{"compound": "thermal ALD of Ir on Ir(111) using IrF6 and Zn(C2H5)2", "system": "doses: 10 Pa for 2 s then 100 Pa for 10 s, with 5 s purges", "method": "a mean-field microkinetic model on rev-vdW-DF2 (worse than guessing on published processes)", "remark": "this model missed its lab check; no growth of Ir, with solid C favoured; that may be false, as this functional puts deposition too far uphill; the outcome rests on a by-product's vapour pressure, which is very unsure", "net Ir deposition per ALD cycle at 300 °C [atoms/nm²]": 0.00}
{"compound": "AB-type thermal ALD of IrSi (A = IrH(PF3)4, B = SiH3N(CH3)2) on Si-terminated IrSi(011) (cell axes b < a < c)", "system": "doses: 10 Pa for 2 s then 100 Pa for 10 s, with 5 s purges", "method": "a mean-field microkinetic model on r2SCAN+rVV10//rev-vdW-DF2 (worse than guessing on published processes)", "remark": "this model missed its lab check; growth from the precursor alone may be false; saturation is unsure, as dense layers rebuild the surface; no growth of IrSi; that may be false, as this functional puts deposition too far uphill", "net Ir deposition per ALD cycle at 300 °C [atoms/nm²]": 0.00, "net Si deposition per ALD cycle at 300 °C [atoms/nm²]": 0.00}